- Rb2BaHgF8 in P2/m: DFT-r2SCAN net magnetic moment μ 0.17 μB/atom
- TaCrGaC (tantalum chromium gallium carbide) in P-3m1: DFT-r2SCAN net magnetic moment μ 0.00 μB/atom
- Sr3Ga2TaO9 (strontium gallium tantalum oxide) in P-3m1: DFT-r2SCAN net magnetic moment μ 0.00 μB/atom
- LiNiGeO4 in Imma: r2SCAN+U net magnetic moment μ 0.14 μB/atom